Co4PtNi(110) surface (space group Pmm2, No. 25), 6.2 Å thick film / PBEsol / density of states within about 0.2 eV of the Fermi level 1.180 states/eV per atom / spin polarisation near the Fermi level -72.03 % / largest spin moment on one atom 1.837 μB